{"compound": "Zr₂AgS₄", "space_group": "I4₁/amd", "system": "substitutional Hf impurity at the Zr site, substitution level 1/8", "method": "hybrid DFT (HSE06)", "DOS within ~0.4 eV of EF [states/eV per atom]": 0.333}